Simulation summary

clean Mo(110) surface, reaction [C2H5O]* + Mo(NtBu)2(NMe2)2 → NMe2* + [C2H5O]Mo(NtBu)2(NMe2) (Mo(NtBu)2(NMe2)2 = bis(tert-butylimido)bis(dimethylamido)molybdenum) at a full inhibitor layer of ethanol (bound by EtOH → C2H5O* + ½ H2; 5.9 per nm²), 1.54 nm² cell | r²SCAN+rVV10 (remark: not checked against measurements; the separated products may be too high) | net reaction energy with reactants and products at infinite separation 1.18 eV
2×1-reconstructed clean Si(001), reaction NH3(g) → NH2* + H* (dissociative adsorption; NH2 goes to the Si atom and H to the Ge atom) at neighbouring atoms of two dimers in one row (bare Si and bare Ge), 2.36 nm² cell | HSE06-D3(BJ)//r²SCAN+rVV10 (remark: not checked against measurements; a state with two lone dangling bonds may have a lower, spin-polarized form) | reaction energy relative to the separated reactants -1.61 eV